r2SCAN+rVV10 run on (100) TiNi2Al5 surface (space group I4/mmm, tetragonal), 9.8 Å thick finished: work function = 4.58 eV
MS0 run on Hf2TiRh3 (space group P4/mmm), (101) surface, 8.8 Å film finished: work function = 3.94 eV
DFT-LDA run on Sc5Bi4Se, film with its surfaces parallel to the (001) planes, thickness ≈ 15 Å, indices referred to the ordered cell, Sb substituted for the outermost Bi finished: work function = 3.95 eV
HSEsol run on (110) Nb6CP2 surface (space group C2/m, monoclinic), 9.5 Å thick finished: work function = 3.70 eV
r2SCAN meta-GGA run on Zr3Pd2Al (space group P4/mmm), (110) surface, 8.5 Å film finished: work function = 3.84 eV
HSEsol run on Rh5Al, film with its surfaces parallel to the (101) planes, approx. thickness: 11 Å, orientation: {331} (parent cubic basis), substitution: Co for outermost Rh (remark: doubtful) finished: work function = 4.38 eV
r2SCAN meta-GGA run on (010) La3In2Ga2 surface (space group C2/m, monoclinic), 10.4 Å thick finished: work function = 3.03 eV
BEEF-vdW run on Mo2RuNi, film with its surfaces parallel to the (100) planes, ~8 Å thick ({110} of the parent tetragonal lattice), outermost Ni replaced by Pt finished: work function = 4.81 eV
DFT (PBEsol) run on Co3Pd3Ni (space group R3m), (11-20) surface, 5.2 Å film finished: work function = 4.73 eV
r2SCAN meta-GGA run on (100) Fe3Al2 surface (space group Fdd2, orthorhombic), 8.6 Å thick finished: work function = 4.66 eV
HSE06 hybrid DFT run on (100) CoPdP surface (space group P4/nmm, tetragonal), 7.1 Å thick finished: work function = 4.81 eV
DFT (PBEsol) run on (11-20) MoCo3Si5 surface (space group P3m1, trigonal), 5.7 Å thick finished: work function = 4.81 eV
MS-PBEl run on (110) ZrAg2In surface (space group P4mm, tetragonal), 6.8 Å thick finished: work function = 4.01 eV
r2SCAN meta-GGA run on (0001) Mn2PtNi9 surface (space group P-3m1, trigonal), 18.4 Å thick finished: work function = 5.05 eV
HSE12s+SOC run on (10-11) HfZr2 surface (space group P6/mmm, hexagonal), 10.0 Å thick finished: work function = 3.92 eV
rMS-RPBEl run on NbPt3, film with its surfaces parallel to the (100) planes, roughly 9 Å in thickness, outermost Pt sites occupied by Au finished: work function = 4.94 eV